{"compound": "Co5Ni2Rh", "space_group": "Pmmn, #59", "method": "r2SCAN", "calculated energy band gap [eV]": 0.00}